formula	space group	theory	result
C28H28Br2N2O12	P-1	r²SCAN+rVV10	electron effective mass along the a axis 8.1 m_0
Br5 Li1 Rb1 Sc1	C2/c	r²SCAN+rVV10	me* (2° from [001]) 1.1 m_0; me* at 2° from the (100) plane normal 10 m_0; conduction-band effective mass along b 30 m_0
Br1 Cl2 Li6 N1	C2/m	r2SCAN	me* at 12° from the (100) plane normal 0.40 m_0; conduction-band effective mass along b 0.45 m_0; me* (12° from [001]) 0.50 m_0
Rh2 S3 Sn3	R-3	r2SCAN	effective mass of electrons in the (001) plane 1.4 m_0; effective electron mass in the c direction 1.2 m_0
As1 Ge1 In1 S1	P3m1	r²SCAN+rVV10	effective mass of electrons in the (001) plane 0.21 m_0; effective electron mass in the c direction 0.28 m_0
In4 Se8 Sn1	R3m	r²SCAN+rVV10	effective mass of electrons in the (001) plane 0.083 m_0; effective electron mass in the c direction 0.10 m_0
Rb2IF7	C2/c	r2SCAN	effective electron mass in the c direction 2.5 m_0; conduction-band effective mass along b 19 m_0
H2 Mg1	Pbca	r2SCAN	electron effective mass along the a axis 0.42 m_0; conduction-band effective mass along b 0.68 m_0; effective electron mass in the c direction 1.0 m_0
Ce2 N4 Sr1 Zn1	Cmcm	r2SCAN	electron effective mass along the a axis 4.8 m_0; conduction-band effective mass along b 18 m_0; effective electron mass in the c direction 31 m_0
C16H17N	P21	r²SCAN+rVV10	effective electron mass at 4° to the a direction 2.1 m_0; conduction-band effective mass along b 2.4 m_0; electron effective mass at 4° from the normal to the ab plane 5.8 m_0
wolframite-type GaTaO4	-	r2SCAN	electron effective mass at 18° from the normal to the ab plane 0.63 m_0; conduction-band effective mass along b 1.2 m_0; effective electron mass at 18° to the a direction 1.7 m_0
apatite-type Ba5Mn3O12F	-	r²SCAN+U	effective mass of electrons in the (001) plane 19 m_0; effective electron mass in the c direction 8.3 m_0
Li4 Mn1 Nb2 O12 W1	P1	r²SCAN+U	me* (9° from [001]) 0.63 m_0; me* at 16° from [1−10] 1.6 m_0; me* at 18° from [110] 1.9 m_0
Tl4InBr7	C2/m	r²SCAN+rVV10	conduction-band effective mass along b 0.60 m_0; effective electron mass at 9° to the a direction 1.0 m_0; electron effective mass at 9° from the normal to the ab plane 1.7 m_0
SrAuO2	C2/m	r2SCAN	me* at 7° from [101] 0.36 m_0; conduction-band effective mass along b 0.70 m_0; me* at 28° from [10−1] 2.2 m_0
Fe1 K1 Na1 O3	C2/c	r²SCAN+U	electron effective mass at 2° from the normal to the ab plane 1.4 m_0; effective electron mass at 2° to the a direction 3.3 m_0
H2 Li1 O3 P1	Pna21	r2SCAN	effective electron mass in the c direction 2.2 m_0; conduction-band effective mass along b 3.5 m_0; electron effective mass along the a axis 17 m_0
La2 Li3 Pu1 Se6	C2/m	r²SCAN+rVV10	conduction-band effective mass along b 8.1 m_0; me* at 4° from [10−1] 11 m_0; conduction-band effective mass along the [101] axis 42 m_0
Ag1 S2	C2/m	r²SCAN+rVV10	electron effective mass at 3° from the normal to the ab plane 0.22 m_0; conduction-band effective mass along b 0.25 m_0; effective electron mass at 3° to the a direction 1.2 m_0
BaBe(AsO4)F	Cc	r2SCAN	me* at 17° from the (100) plane normal 0.54 m_0; conduction-band effective mass along b 0.55 m_0; me* (17° from [001]) 0.56 m_0
Li2 S3 Zr1	C2/m	r2SCAN	conduction-band effective mass along b 0.45 m_0; me* at 5° from [101] 0.50 m_0; me* at 5° from [10−1] 1.6 m_0
C3H7KN8O4	P-1	r²SCAN+rVV10	electron effective mass at 10° from the normal to the ab plane 12 m_0; effective electron mass at 10° to the a direction 36 m_0
Bi5 La1 O9	Cm	r2SCAN	effective electron mass in the c direction 0.78 m_0; conduction-band effective mass along b 0.84 m_0
Ca2 O6 V1 W1	I4/m	r²SCAN+U	effective mass of electrons in the (001) plane 2.8 m_0